First-principles data

DFT (r2SCAN) run on RbNaMo3O10 (Pnma) finished: bulk over shear modulus = 1.95, longitudinal sound speed = 3.96 km/s, transverse sound speed = 2.19 km/s, mean sound speed = 2.44 km/s, Debye temperature = 295 K, minimum lattice thermal conductivity = 0.76 W/(m K)
DFT (r2SCAN) run on ZrFe (Pm-3m) (remark: metallic, and in good metals electrons carry most of the heat) finished: bulk over shear modulus = 2.18, longitudinal sound speed = 5.11 km/s, transverse sound speed = 2.73 km/s, mean sound speed = 3.04 km/s, Debye temperature = 359 K, minimum lattice thermal conductivity = 0.92 W/(m K)